Formula, Case, Theory, Remark, Result
pristine TiN (100) facet, "B atom (in B2H5; bonded to 4 H and B) of the adsorbed product of the step B2H6 → H* + B2H5* (B2H6 dissociates at its B-H bond), coverage 0.86 per nm²", r2SCAN+rVV10, the product may have lower forms, shortest B–H bond length 1.19 Å; d_max(B–H) 1.33 Å; r(B-B) 1.75 Å; Δz above the uppermost heavy atom of the adsorbate-free surface 3.8 Å
CH3CH(CH3)OH* → CH3C(CH3)OH* + H* on Ir(111) with 1.9 hfac ligands per nm² preadsorbed, "1.61 nm² cell, hfac: hexafluoroacetylacetonate", rev-vdW-DF2, "this method missed its lab check on clean surfaces' barriers; the barrier may be too low, as DFT didn't follow the whole path", activation barrier relative to the adsorbed reactant 0.57 eV
tetragonal strontium titanate, "Co_Ti, net spin 4 μB at charge -1 and 3 μB at charge -2", HISS, depends on the cell's size; may include a distortion of the host itself; such values missed their lab check, "vertical luminescence energy for conduction-band electron capture, initial defect charge -1 1.01 eV; optical ionization energy (vertical) for electron detrapping from charge -2 3.13 eV; vertical emission energy for recombination of a valence band hole with the defect in charge state -2 0.92 eV; vertical photoionization energy for hole emission from charge state -1 3.05 eV"
CdF2(111), "reaction Cd* + 2 F* + 2 SiH4(g) → Cd vacancy + CdH2(g) + 2 SiH3F(g) at a top Cd atom (originally bonded to 7 F), 1.50 nm² cell", RPBE//r2SCAN+rVV10, r2SCAN+rVV10 missed its lab check on which materials etch, "overall reaction energy, normalised to the number of atoms removed 0.85 eV"
monoclinic gallium oxide, "Ca_Ga-Hf_Ga pair, charge +1, spin 1/2, on the Ga site with 6 O at a mean 2.00 Å and the Ga site with 6 O at a mean 2.00 Å, about C1 symmetry, nucleus: Ga with 4 O at 1.80 to 1.91 Å, 1.91 Å from the atom with the most spin", HSE, the isotropic part lacks core polarization, Fermi contact term for ⁶⁹Ga -73.2 MHz; ⁶⁹Ga anisotropic hyperfine parameter b (A∥ = a + 2b) 1.84 MHz
gaseous RhFCl, name: chlorofluororhodium, G0W0@ωB97X-D3(BJ)//ωB97X-D3(BJ), not checked against measurements, "negative of the energy of occupied level 7 relative to vacuum, counted from the highest, degenerate levels grouped 13.4 eV; negative of the energy of occupied level 8 relative to vacuum, counted from the highest, degenerate levels grouped 13.6 eV; negative of the energy of occupied level 9 relative to vacuum, counted from the highest, degenerate levels grouped 14.2 eV; negative of the energy of occupied level 10 relative to vacuum, counted from the highest, degenerate levels grouped 15.7 eV; negative of the energy of occupied level 11 relative to vacuum, counted from the highest, degenerate levels grouped 16.8 eV; negative of the energy of occupied level 12 relative to vacuum, counted from the highest, degenerate levels grouped 25.1 eV"
the gas-phase abstraction Sb(N(CH3)2)3 + OH → Sb(CH3NCH2)(N(CH3)2)2 + H2O, -, r2SCAN-D4//ωB97X-D3(BJ), -, 298 K reaction enthalpy -119.9 kJ mol⁻¹
amorphous In-Zn oxide (In:Zn = 1:1), "Zn atom (with a share of the trapped electrons; neighbours O at 1.98 and 1.98 Å; H at 1.67 Å; nearest metal In at 2.57 Å; 1.53 Å from the defect) at an O vacancy with one H 2.0 Å away (charge -1; as H on metal; the missing O was bonded to 3 In and 1 Zn; the metals nearest to the vacant site are Zn at 1.5 Å, In at 2.0 Å, In at 2.3 Å, In at 2.8 Å and In at 3.0 Å)", LAK on r2SCAN geometries, "such values missed their lab check; a learned potential made the glass; it may ionize in a larger cell; metals trap two of the electrons, and in HSE06 such forms are almost never as stable as charge +1", C_Q(⁶⁷Zn) -9.4 MHz; quadrupolar asymmetry parameter η_Q 0.51
chlorine-modified monolayer MoS2 with 2.9 Cl per nm², "recoil ejection of MoCl3 from the surface, kick along the outward normal to the group MoCl3 as a whole, which has 2 Mo-S bonds to the surface and whose Mo lies 2.06 Å below the highest atom, 1.40 nm² cell at 0 K", PBEsol on r2SCAN geometries, not checked against measurements, neutral MoCl3 removal energy at frozen geometry 4.13 eV
"bare cubic TaN(100), distorted", "N atom (bonded to 2 C and Zr, and to Ta of the surface; N-C 1.47 Å, N-Zr 2.40 Å, N-surface Ta 2.31 Å; one of 2 alike) of intact adsorbed ZrCp(NMe2)3, coverage 0.65 per nm²", PBEsol ΔSCF on r2SCAN+rVV10 geometries, "not checked against measurements; the thin slab distorts; the surface is metastable, as it has a lower form; the slab is probably too thin, so it may be 0.4 eV off", "core-level N 1s binding-energy shift (relative to N bonded to 2 C and Zr in gaseous ZrCp(NMe2)3, a mean over 3 such atoms, after adding the adsorbate-free surface's work function) -0.35 eV"
Zn substituted for one Si atom in the top plane of the Si-terminated C49-TiSi2(021) surface, axes a < c < b, rev-vdW-DF2, "this method missed its lab check on pure metals; the real surface would probably be partly covered by its own adatoms; metastable, as the impurity lies lower away from the site", "substitution energy of Zn for Si relative to bulk Zn and bulk Si 0.34 eV; impurity segregation energy, E(this site) − E(same site type 5.4 Å deep) -0.25 eV"
hydrogen-covered Si(001) with a (2×1) reconstruction, "reaction Ga(CH3)3(g) + H* → Ga(CH3)2* + CH4(g) (exchange with a surface group; the two bonds swap partners) at a surface Ge atom next to Si, 2.36 nm² cell", HSE06-D3(BJ)//r2SCAN+rVV10 with a CCSD(T) cluster correction, not checked against measurements, activation energy E_a measured from the adsorbed state 1.09 eV; relative energy of the TS (separated reactants = 0) 0.58 eV; ΔE‡_rev (adsorbed products → TS) 1.94 eV; overall ΔE‡ including the desorption step (greatest rise from any state to any that follows it) 1.09 eV